Calculated properties

* ordered In2Si0.5Ge0.5S5 (No. 1): PBEsol calculated band gap 1.61 eV
* TaSi2 (C2/m), -1% uniaxial strain along [001]: PBEsol calculated band gap 0.00 eV [measured: unstrained TaSi2 (P6222): band gap = 0 eV (a metal, no gap)]
* SrRuN3 (Cmcm): PBEsol mean atomic volume 14.4 Å3/atom
* ordered Ba0.5Sr0.5Co2O4 (No. 162): PET-OMat-S (machine-learned potential) (remark: not the ground state) mean atomic volume 15.0 Å3/atom
* TaRu2P2 (No. 164): SevenNet-l3i5 (machine-learned potential) mean atomic volume 15.3 Å3/atom
* LaCu5 (No. 216), lattice fixed to that of LaAg5: PBEsol D(E) averaged from about 0.2 eV below to about 0.2 eV above E_F 0.718 states/eV per atom
* CsScH2P2O8 (P21/c), +3% uniaxial strain along [100]: PBEsol calculated band gap 4.98 eV
* InGaCl6 (C2): LDA hole conductivity effective mass (directional harmonic mean) 1.814 m0, polycrystalline shear modulus in the Voigt-Reuss-Hill approximation 11.08 GPa, modulus of elasticity (Hill average) 28.38 GPa, ν_H 0.280
* Mg2LaTaO6 (R-3): N12 (remark: doubtful) effective mass of electrons 3.02 m0
* Ti3Ru2Mg3 (P-62m): MACE-MPA-0 (machine-learned potential) mean atomic volume 17.3 Å3/atom
* ordered Mg0.2Zn0.8Se0.4Te0.6 (No. 160), ε_[11-20] = -2%, uniaxial: r2SCAN mean atomic volume 26.8 Å3/atom
* NbCu3 (Pm-3m): MGGAC D(E) averaged from about 0.2 eV below to about 0.2 eV above E_F 1.593 states/eV per atom, mean Fermi velocity ⟨v_F⟩ 2.015 10⁵ m/s
* Mg5NiIn (No. 123), under biaxial strain of +0.75% in the (001) plane: r2SCAN unit-cell edge length a 4.506 angstrom, c-axis lattice parameter 7.034 angstrom, theoretical density 3.430 g cm⁻³, mean nearest-neighbour distance 2.781 angstrom, minimum first-shell coordination distance d_min of In 3.081 angstrom, longest In–neighbour distance in the first coordination sphere 3.186 angstrom
* μ-Mo6Co7: v2-sregTM D(E) averaged from about 0.4 eV below to about 0.4 eV above E_F 1.228 states/eV per atom, spin polarization near the Fermi level -11.48 %, maximum site-projected spin moment 1.446 Bohr magnetons
* InSbSSe2 (No. 156), ε = +1% along [11-20], all other strain components zero: OFR2 lowest photon energy hν with α ≥ 10 μm⁻¹ 1.626 eV, power reflection coefficient at 589 nm 45.51 %, 589 nm refractive index 3.946, extinction coefficient κ (λ = 589 nm) 2.123, 193 nm refractive index 1.287, extinction coefficient κ (λ = 193 nm) 1.593
* Pd3Al5 (No. 47): MS-PBEl D(E) averaged from about 0.2 eV below to about 0.2 eV above E_F 0.268 states/eV per atom
* BaSe2Mo2O11 (No. 36), under biaxial strain of +0.75% in the (010) plane: HSE06@PBE calculated minimum direct energy gap 4.288 eV
* D019 Fe3Ge (No. 194): PBEsol unit-cell edge length a 5.058 angstrom, c-axis lattice parameter 4.145 angstrom, theoretical density 8.685 g cm⁻³, mean nearest-neighbour distance 2.480 angstrom, minimum first-shell coordination distance d_min of Ge 2.529 angstrom, longest Ge–neighbour distance in the first coordination sphere 2.557 angstrom [measured: a = 5.19, c = 4.22 Å (hexagonal D0_19 (ε))]
* C5H5Cl3Hf (No. 11), under 1.5 GPa pressure: r²SCAN+D3(BJ) (remark: doubtful) hole conductivity effective mass (directional harmonic mean) 2.772 m0
* epsilon-indium monoselenide, ε_[11-20] = +3.6%, uniaxial: HSE06+D3 mean atomic volume 30.5 Å3/atom
* HfZrTi2Se8, sheet, +1% uniaxial strain in its plane, at right angles to a shortest lattice vector, other dimensions held: HSE06 calculated band gap 0.66 eV
* inverse spinel nickel gallate (No. 74): PBEsol net spin moment 0.29 μ_B/atom
* Ti5Al (Cmmm), +1.6% biaxial strain in the (001) plane, other dimensions held: r2SCAN mean nearest-neighbour distance 2.894 angstrom, minimum first-shell coordination distance d_min of Ti 2.894 angstrom, longest Ti–neighbour distance in the first coordination sphere 2.946 angstrom
* 1T-vanadium ditelluride (No. 164), ε = +1% along [0001], all other strain components zero: rev-vdW-DF2 (remark: doubtful) MCA energy (positive for easy-axis anisotropy) -0.209 meV per atom
* AuAlSe2 (No. 166): PET-OMAD-S (machine-learned potential) bulk modulus B 65 GPa
* SrLaInO4 (No. 107): evGW0@r²SCAN calculated minimum direct energy gap 5.533 eV
* VW3Se5Te3 (No. 156): rVV10 mean atomic volume 23.2 Å3/atom
* Zn4ScAlO7 (No. 194): PBEsol mean atomic volume 11.3 Å3/atom
* Cs3KRb2O6 (No. 44), under biaxial strain of +2.4% in the (001) plane: r2SCAN hole conductivity effective mass (directional harmonic mean) 2.411 m0, energy difference ΔE with respect to the unstrained lattice 3.802 meV per atom, direction-averaged in-plane stress σ_ip (positive for tension) 1.177 GPa
* PdCo6Sn4 (No. 156): r2SCAN (remark: doubtful: it includes the strain energy of another functional's geometry) ΔH_f 0.11 eV/atom
* Ni3Au2Ga2 (R-3m): r2SCAN D(E) averaged from about 0.2 eV below to about 0.2 eV above E_F 0.532 states/eV per atom, polycrystalline shear modulus in the Voigt-Reuss-Hill approximation 38.77 GPa, modulus of elasticity (Hill average) 107.5 GPa, ν_H 0.386, longitudinal acoustic velocity (polycrystalline average) 4.153 km/s, polycrystalline shear wave velocity 1.790 km/s
* TaRhNi2 (No. 123): PET-OMat-S (machine-learned potential) (remark: without LO-TO splitting) maximum zone-center phonon frequency (no LO-TO splitting) 244 1/cm